Computed values

r2SCAN meta-GGA gives HfZrBi (Pnma) a first-neighbor distance r(Hf–Bi) of 2.96 Å and a first-neighbor distance r(Zr–Bi) of 3.06 Å.